r2SCAN ΔSCF on r2SCAN+rVV10 geometries predicts that a surface Si atom (bonded to 4 Ni and Si, and to Si of the adsorbate; 0.1 Å above the adsorbate-free surface's top heavy atom) beside intact adsorbed SiMeCl3 on clean (010) face of orthorhombic NiSi (Pnma, shortest axis b) (adsorbed at a surface density of 0.89 × 10¹⁴ per cm²) (remark: its lab check passed, but had no case like this; the thin slab distorts; the surface is metastable, as it has a lower form; at best metastable, as a reacted form is lower) has a core-level Si 2p3/2 binding energy (from the Fermi level, calibrated to one measured line) of 99.22 eV, a core-level Si 2p3/2 binding-energy shift (relative to the substrate's own line) of -0.35 eV, an initial-state part of the Si 2p3/2 shift (relative to the substrate's own line) of -0.36 eV and a final-state (screening) part of the Si 2p3/2 shift (relative to the substrate's own line) of 0.01 eV.
HSE06 ΔSCF on r2SCAN+rVV10 geometries predicts that a surface Si atom (bonded to 2 Si, and to 2 Cl of the adsorbate; 0.7 Å above the adsorbate-free surface's top heavy atom) beside reacted Cl2 (split into 2 × Cl (on Si)) on hydrogen-passivated Si(111) surface with one H per outermost Si atom (adsorbed at a surface density of 0.87 × 10¹⁴ per cm²) (remark: other products may be lower) has a core-level Si 2p3/2 binding energy (from the vacuum level of the adsorbate-free surface, calibrated to one measured line) of 106.02 eV and a core-level Si 2p3/2 binding-energy shift (relative to the substrate's own line) of 1.95 eV.
RPBE ΔSCF on r2SCAN+rVV10 geometries predicts that a surface Si atom (bonded to 4 Co and 2 Si, and to C of the adsorbate; 1.4 Å below the adsorbate-free surface's top heavy atom) beside reacted CF2 (split into CF (on Co and Si) and F (on Si)) on bare CoSi2(111), ending in a Si-Co-Si trilayer (coverage 0.91 per nm²) (remark: its lab check passed, but had no case like this; other products may be lower) has a core-level Si 2p3/2 binding energy (from the Fermi level, calibrated to one measured line) of 99.63 eV and a core-level Si 2p3/2 binding-energy shift (relative to the substrate's own line) of 0.14 eV.
PBEsol ΔSCF on r2SCAN+rVV10 geometries predicts that a Si atom (in a molecule with no bond to the surface; bonded to 2 H and 2 N) of intact adsorbed SiH2(NEt2)2 on amorphous SiO2 with 4.1 Si-CH3 per nm² (coverage 0.69 per nm²) (remark: its lab check passed, but had no case like this; one small patch, and a learned potential made the glass) has a core-level Si 2p3/2 binding energy (from the vacuum level of the adsorbate-free surface, calibrated to one measured line) of 105.24 eV and a core-level Si 2p3/2 binding-energy shift (relative to the substrate's own line) of -2.59 eV.
RPBE ΔSCF on r2SCAN+rVV10 geometries gives a surface Si atom (bonded to Si and 4 Ti, and to Hf of the adsorbate; level with the adsorbate-free surface's top heavy atom; one of 2 alike) beside intact adsorbed HfI4 on clean C54-TiSi2(001) (adsorbed at a surface density of 0.64 × 10¹⁴ per cm²) (remark: its lab check passed, but had no case like this; the thin slab distorts; the surface is metastable, as it has a lower form) a core-level Si 2p3/2 binding energy (from the Fermi level, calibrated to one measured line) of 99.04 eV and a core-level Si 2p3/2 binding-energy shift (relative to the substrate's own line) of -0.04 eV.
HSE06 ΔSCF on r2SCAN+rVV10 geometries gives a surface Si atom (bonded to Si and Ge, and to 2 O of the adsorbate; level with the adsorbate-free surface's top heavy atom) beside intact adsorbed O3 on Si0.5Ge0.5(100)-(2×1), with one H on each dimer atom (coverage 0.82 per nm²) (remark: one random arrangement of the alloy; at best metastable, as a reacted form is lower; a bond of the surface opens) a core-level Si 2p3/2 binding energy (from the vacuum level of the adsorbate-free surface, calibrated to one measured line) of 105.80 eV and a core-level Si 2p3/2 binding-energy shift (relative to the substrate's own line) of 1.80 eV.
r2SCAN ΔSCF on r2SCAN+rVV10 geometries gives a Si atom (bonded to 3 Cl and Si, and to 2 O of the surface) of intact adsorbed Si2Cl6 on surface-hydroxylated m-HfO2(-111) (2.3 OH_t and 2.3 OH_br per nm²) (adsorbed at a surface density of 0.76 × 10¹⁴ per cm²) (remark: its lab check passed, but had no case like this; partly dissociated, with a bond stretched by over 18%; at best metastable, as a reacted form is lower) a core-level Si 2p3/2 binding energy (from the vacuum level of the adsorbate-free surface, calibrated to one measured line) of 107.27 eV.
PBEsol ΔSCF on r2SCAN+rVV10 geometries predicts that a Si atom (in SiH; bonded to H, and to 3 Mo of the surface) of reacted SiH2Cl2 (split into SiH2 (on Mo) and 2 × Cl (on Mo)) on clean (110) surface of molybdenum (adsorbed at a surface density of 0.89 × 10¹⁴ per cm²) (remark: its lab check passed, but had no case like this; other products may be lower) has a core-level Si 2p3/2 binding energy (from the Fermi level, calibrated to one measured line) of 99.17 eV.
r2SCAN ΔSCF on r2SCAN+rVV10 geometries gives a surface Si atom (bonded to 3 N, and to F of the adsorbate; 1.5 Å below the adsorbate-free surface's top heavy atom) beside reacted F2 (split into FH2N (with NH2 from the slab, with no bond to the surface) and F (on Si)) on β-Si3N4(0001) (6.0 NH2/nm², 6.0 NH/nm²) (adsorbed at a surface density of 0.67 × 10¹⁴ per cm²) (remark: its lab check passed, but had no case like this; other products may be lower) a core-level Si 2p3/2 binding energy (from the vacuum level of the adsorbate-free surface, calibrated to one measured line) of 105.41 eV, a core-level Si 2p3/2 binding-energy shift (relative to the substrate's own line) of 0.74 eV, an initial-state part of the Si 2p3/2 shift (relative to the substrate's own line) of 0.36 eV and a final-state (screening) part of the Si 2p3/2 shift (relative to the substrate's own line) of 0.38 eV.
PBEsol ΔSCF on r2SCAN+rVV10 geometries gives a Si atom (bonded to H and 3 N, and to N of the surface) of intact adsorbed SiH(NMe2)3 on bare TiN(100) surface (adsorbed at a surface density of 0.86 × 10¹⁴ per cm²) (remark: its lab check passed, but had no case like this; the hole is probably overscreened in this small cell) a core-level Si 2p3/2 binding energy (from the Fermi level, calibrated to one measured line) of 102.07 eV.
HSE06 ΔSCF on r2SCAN+rVV10 geometries gives a Si atom (bonded to 4 F, and to O of the surface) of intact adsorbed SiF4 on a-Al2O3 with F coverage of 7.2 nm⁻² (adsorbed at a surface density of 0.90 × 10¹⁴ per cm²) (remark: its lab check passed, but had no case like this; one small patch, and a learned potential made the glass; the surface is metastable, as it has a lower form; at best metastable, as a reacted form is lower; a bond of the surface opens) a core-level Si 2p3/2 binding energy (from the vacuum level of the adsorbate-free surface, calibrated to one measured line) of 111.24 eV.